TiTaS3Te (P3m1, trigonal) was studied in PBE+D3(BJ), where its calculated bandgap energy equals 0.00 eV.